First-principles data

LaRhZn<sub>11</sub> (C2/m) by r2SCAN (remark: metallic, and in good metals electrons carry most of the heat) -> K/G 2.06, longitudinal wave speed c<sub>L</sub> 4.49 km s⁻¹, speed of sound (transverse waves) 2.44 km s⁻¹, average elastic wave velocity v<sub>m</sub> 2.72 km s⁻¹, Debye temperature θ<sub>D</sub> 323 K, κ<sub>L</sub>,min 0.83 W/m-K